Calculated properties

Sn2Eu3Se2Te3 [C2/m] / MS-PBEl (remark: doubtful: it includes the strain energy of another functional's geometry) / ΔH_f: -1.22 eV atom⁻¹
NbLu2LiO6 [P21/c] / DFT-PBEsol (remark: doubtful) / hole effective mass (harmonic mean over directions): 2.723 m_e
Hf2Mn2CSi2 [I4/mmm] / DFT-HSE06 (remark: doubtful) / G_VRH: 89.86 GPa / Young's modulus (Voigt–Reuss–Hill average): 213.6 GPa / elastic stiffness coefficient c11: 256.4 GPa / elastic stiffness coefficient c12: 47.46 GPa / elastic stiffness coefficient c13: 28.50 GPa / elastic stiffness coefficient c33: 309.0 GPa
Fe2YbGe2 [I4/mmm], spin-unpolarized / PBEsol+SOC / D(E) averaged from about 0.4 eV below to about 0.4 eV above E_F: 1.100 states/eV per atom
AgCuRb4P2 [C2/m], C2/m chemical order, 100% hetero-pairs / DFT-HSE06 / a-axis lattice constant: 7.740 Å / unit-cell parameter b: 10.40 Å / c-axis lattice parameter: 6.145 Å / D_calc: 3.863 g/cm^3 / nearest-neighbor distance averaged over all atoms: 2.907 Å
VLuN2 [P63/mmc] / DFT-PBEsol / bulk modulus B: 256 GPa
Al4Ga2AsSb5 [P3m1] / DFT-r2SCAN / transverse sound velocity v_t of the polycrystalline aggregate: 2.754 km/s / Debye temperature from elastic wave velocities: 299.1 K
Co3ZrTi2 [P4/mmm] / vdW-DF-cx / D(E) averaged from about 0.2 eV below to about 0.2 eV above E_F: 0.865 states/eV per atom